SrV₂O₆ (#12), (010) face, 7.3 Å thin film by r²SCAN -> conduction band minimum below the vacuum level 3.59 eV
MnSnS₄, 2D sheet by N12-SX -> conduction band minimum below the vacuum level 5.85 eV